Simulation summary

MnNi3 in I4/mmm
functional: DFT-r2SCAN
density: 8.56 g/cm3
formation energy with respect to competing phases: 70 meV per atom
cohesive energy: 4.41 eV atom⁻¹
density of states at the Fermi level: 0.89 per eV per atom

BaZnGe in P6_3/mmc, (10-13) facet
functional: DFT-r2SCAN
work function φ: 2.6 eV

HfCo2Si2 in I4/mmm, non-spin-polarized
functional: DFT-r2SCAN
density: 8.96 g/cm3
cohesive energy: 5.72 eV atom⁻¹
density of states at the Fermi level: 0.404 per eV per atom

Co7H in R-3m
functional: DFT-PBEsol
compression modulus: 244 GPa

V3ZnN in Pm-3m, no spin
functional: DFT-r2SCAN
formation enthalpy: -0.6 eV atom⁻¹

Na2Ni2(SO4)3 in C2/c
functional: r2SCAN+U
largest local moment: 1.74 μB
magnetisation μ0M: 0.00 T
energy gain of the FM state over the most stable alternative spin configuration: -4 meV per magnetic atom

Sr3Fe2CoZn3As6 in Pmmn
functional: DFT-r2SCAN
volume per atom: 21 Å³ per atom

Sc3Se3S in Cm
functional: r2SCAN+rVV10
density: 4.41 g/cm3
formation energy with respect to competing phases: 4 meV per atom
cohesive energy: 5.45 eV atom⁻¹
density of states at the Fermi level: 0.30 per eV per atom

La2CoN2 in I4/mmm, double counting: following, bands: r2scan, kelvin: 600
functional: r2SCAN+DMFT at 600 K, paramagnetic
PM-state E_gap (DMFT): 0.0 eV
largest dynamically screened local magnetic moment along a single axis in the paramagnetic phase (DMFT): 1.10 μB
max. local √⟨m_z²⟩ (DMFT): 1.68 μB

Fe2RuO6 in P4_2/mnm
functional: r2SCAN+U
density: 5.47 g/cm3
formation energy with respect to competing phases: 38 meV per atom
density of states at the Fermi level: 0.20 per eV per atom

Sr4CoFeGa2As2O6 in P-4m2
functional: DFT-r2SCAN
volume per atom: 15 Å³ per atom

CaAu3BiF2 in P2_1/m
functional: the learned potential PET-MAD, at its own relaxed structure and not DFT's
MLIP-relaxed volume: 19.16 Å³ per atom
MLIP formation energy (MLIP-relaxed structures): -1.776 eV atom⁻¹
formation energy with respect to competing phases, with relaxations and energies from the same ML interatomic potential: 50 meV per atom

Sc2WMn6 in I4_1/amd
functional: DFT-r2SCAN
formation enthalpy: 0.0 eV atom⁻¹

SiF4 in I-43m
functional: DFT-r2SCAN
density: 2.23 g/cm3
formation energy with respect to competing phases: -3342 meV per atom
cohesive energy: 5.02 eV atom⁻¹
experimental value: density 2.12 g/cm³ (cubic)

Ni8Pt3Zn in P4/mmm
functional: DFT-PBEsol
density: 13.10 g/cm3
density of states at the Fermi level: 1.48 per eV per atom

Mg7Al22O40 in Cm
functional: DFT-r2SCAN
compression modulus: 203 GPa

KLiFeNbO5 in C2
functional: a learned potential, on a structure that the potential relaxed and DFT didn't
MLIP-relaxed volume (no DFT relaxation): 12.44 Å³ per atom
energy of formation ΔEf from a machine-learned interatomic potential at the geometry optimized with that potential rather than DFT: -2.322 eV atom⁻¹
machine-learned force field energy above the hull of competing phases (MLFF-optimised geometry, not optimised by DFT): 105 meV per atom

CaHg3As6O18Br2 in P1
functional: G0W0 with the Wannier-Mott model (from r2SCAN)
lowest G₀W₀-BSE excitation energy at Q = 0: 3.58 eV

Ni3Mo2N4 in P-31m
functional: DFT-r2SCAN
largest local moment: 0.98 μB
magnetisation μ0M: 0.11 T
absolute value of the spin polarization at EF: 12 %
energy gain of the FM state over the most stable alternative spin configuration: -72 meV per magnetic atom

RuRhInSb4 in Cc
functional: r2SCAN+rVV10
density: 8.17 g/cm3
formation energy with respect to competing phases: 63 meV per atom
cohesive energy: 4.07 eV atom⁻¹

SrLaNbO5 in Pna2_1, non-spin-polarized
functional: DFT-r2SCAN
volume per atom: 14 Å³ per atom

K2VO(SeO4)2 in Cc
functional: DFT-r2SCAN
formation enthalpy: -1.5 eV atom⁻¹

Co2VSi in Fm-3m, (111) facet
functional: DFT-r2SCAN
work function φ: 4.8 eV

NiAl3O6 in P1
functional: DFT-r2SCAN
density: 4.52 g/cm3
formation energy with respect to competing phases: 42 meV per atom
cohesive energy: 5.95 eV atom⁻¹

Rb2NiAs2 in Cmcm, (010) facet, non-spin-polarized
functional: DFT-r2SCAN
ionisation energy: 1.2 eV

Cs2ZnSiS4 in C2
functional: DFT-r2SCAN
computed energy band gap: 4.0 eV

CaC2 in I4/mmm, compare: mixture
functional: PBEsol against the same mixture relaxed again
formation energy with respect to competing phases (PBEsol): 205 meV per atom

KMnP in P63/mmc, (11-23) surface
functional: DFT-r2SCAN
surface energy: 0.5 J m-2

MgNi4S5 in I4/mmm
functional: r2SCAN+rVV10
density: 4.77 g/cm3
formation energy with respect to competing phases: 62 meV per atom
cohesive energy: 4.37 eV atom⁻¹

FeNi2 in Cmcm
functional: DFT-r2SCAN
formation enthalpy: -0.1 eV atom⁻¹

Mg2(BO3)(OH) in Ama2
functional: r2SCAN+rVV10
density: 1.89 g/cm3
cohesive energy: 5.45 eV atom⁻¹

InZr3N5 in Cmcm
functional: r2SCAN+rVV10
formation enthalpy: -1.4 eV atom⁻¹